crystal; space group; system; method; valence band maximum below the vacuum level [eV]
NaLiSb2Se4; Cm; (010) surface, 8.6 Å film; DFT (LDA); 5.08